When neutral antisite arsenic on the antimony sublattice (As_Sb) (site 2 of 2) in Ga7PAs4Sb2 (C2) (28-atom host supercell, chemical potentials taken from the elemental phases) is calculated with DFT (r2SCAN), the E_f is -0.59 eV.
We ran vdW-DF2 on a cadmium dopant on a tin site (Cd_Sn) in Mn3SnGe2 (P6/mmm) (1 out of 6) and found that its average DOS within approximately ±0.4 eV of the Fermi level is 0.750 states/eV per atom, its spin polarization P close to the Fermi level is -9.78 %, its total magnetization of the cell is 35.22 μB and its maximum local spin moment is 2.136 μB.